Calculated properties

We ran r²SCAN on MoCsF₄ [P4/mmm, #123] and found that its volume is 19.0 Å^3/atom.
We ran r2SCAN+rVV10 on MgMnO2(OH)2 [P21/c] and found that its ρ_calc is 3.94 g/cc and its cohesive energy per atom is 4.63 eV atom⁻¹.